First-principles data

According to PET-OMat-S (machine-learned potential), cubic Ga1 Mn1 Pt1 [F-43m] (remark: not the ground state) has a formation energy of -0.33 eV per atom.

According to PBE+U, tetragonal As2 Cu6 Gd2 P3 [I4/mmm] has a formation energy of -0.48 eV per atom.